Task: estimate the harmonic transition-state theory on RPBE//rev-vdW-DF2 result for the reaction CH3CH2I* → CH2CH2I* + H* on Ru(0001) precovered with 1.3 DMPD per nm² (1.59 nm² cell, dmpd: 2,4-dimethylpentadienyl) (remark: any barrier to entering the layer is left out; the saddle is mainly another motion than the bond's breaking; may be too fast, as any rise to the separated fragments isn't counted; a reactant or product has no intact minimum; further bonds break past the saddle).
Answer: log10 of the probability of reaction per impinging gas molecule at 300 °C, provided the layer does not block it -3.2

Task: estimate the harmonic transition-state theory on RPBE//rev-vdW-DF2 result for the reaction IrCp(CO)2* → IrCp(CO)* + CO* on Ir(211) precovered with 5.5 H per nm² (1.82 nm² of surface per periodic cell) (remark: may be too fast, as any rise to the separated fragments isn't counted).
Answer: log10 of the probability of reaction per impinging gas molecule at 300 °C, provided the layer does not block it 0.0

Q: What does harmonic transition-state theory on RPBE//rev-vdW-DF2 give for the reaction MoHCp(CO)3* → MoCp(CO)3* + H* on Mo(110) precovered with 11.4 O per nm² (1.75 nm² cell) (remark: the layer has a lower arrangement that the search missed; may be too fast, as any rise to the separated fragments isn't counted)?
A: The log10 of the probability of reaction per impinging gas molecule at 300 °C, provided the layer does not block it is -9.9.

Task: estimate the harmonic transition-state theory on RPBE//rev-vdW-DF2 result for the reaction CH3OH* → CH3O* + H* on Rh(211) precovered with 9.4 CO per nm² (1.07 nm² cell) (remark: the layer rearranges into a higher form than its reference, and a lower one may exist; any barrier to entering the layer is left out).
Answer: log10 of the probability of reaction per impinging gas molecule at 300 °C, provided the layer does not block it -16.6